DFT results

| compound | symmetry | system | method | average DOS within approximately ±0.4 eV of the Fermi level [states/eV per atom] |
|---|---|---|---|---|
| Pd3Ni4Ge4 | Imm2 | Al substituting for Ge (9-fold site), 1 in 12 | r2SCAN+SOC | 0.423 |
| MgPtSn | F-43m | neutral Pt_Sn, supercell size: 24 atoms | r2SCAN meta-GGA | 0.432 |